DFT results

According to B1WC, PbSrO2 (space group P4/mmm, No. 123) (remark: doubtful: it includes the strain energy of another functional's geometry) has an energy of mixing from SrO and PbO in the Fm-3m structure of -51.10 meV/atom.